First-principles data

Calculations on a gain peak (mostly the umbrella of CH3 bonded to In) in the infrared difference spectrum (after less before, reacting groups only, field normal to the surface, 20 cm-1 line width) of the step InMe3 → InMe2* + Me* on Ru(0001) (clean) (1.0 nm² cell) with r²SCAN+rVV10 (remark: not checked against measurements; the product may have lower forms) yield an IR band strength gained per cell, quoted for a single line with the same peak height of 14 km/mol.
With r²SCAN+rVV10, we obtain for a gain peak (mostly the Si-O stretch of OH bonded to Si) in the infrared difference spectrum (after less before, reacting groups only, field normal to the surface, 20 cm-1 line width) of the step Mg-O-H* + Hf(NMe2)4 → Mg-O-Hf(NMe2)3* + HNMe2 (earlier: MgCp2 binds at O-H and loses Cp as CpH, then H2O replaces the grafted group's Cp with OH, releasing CpH) on low-cristobalite SiO2(101) (single-silanol coverage: 4.9 nm⁻²) (1.6 nm² cell) (remark: not checked against measurements; other bonds also changed, which the equation doesn't show; the product may have lower forms) an IR band strength gained per cell, quoted for a single line with the same peak height of 53 km/mol.